Simulation summary

[HSE03] MAX-phase Ti2GaN, point defect Bi(Ti), on 1 of 16 sublattice sites: DOS near EF (about ±0.4 eV) = 0.375 states/eV per atom
[BEEF-vdW] Y2Mo2O7 [Fd-3m], Ca substituting for Y, 1 in 8: DOS near EF (about ±0.4 eV) = 0.291 states/eV per atom, spin polarization near EF = 97.07 %, total magnetic moment per cell = 15 Bohr magnetons, largest atomic spin magnetic moment = 1.693 Bohr magnetons
[PBEsol] YPt3Ni2 intermetallic [P6/mmm, No. 191]: DOS near EF (about ±0.4 eV) = 0.856 states/eV per atom
[HSE06] CoCr2SSe3 [P1, No. 1]: DOS near EF (about ±0.4 eV) = 0.059 states/eV per atom, largest atomic spin magnetic moment = 2.815 Bohr magnetons